DFT results

- S-adsorbed NiSi(010) (10.6 atoms/nm² on the bare surface, Pnma setting with b shortest), 1.13 nm² cell: r2SCAN+rVV10 (remark: a rebuilt layer, which a real surface needn't reach; from a provisional projection; the starting surface has a lower form) mean S-Si ICOHP (added S bonded to 2 Si) -6.39 eV, mean S-Si bond order ICOBI (added S bonded to 2 Si) 0.90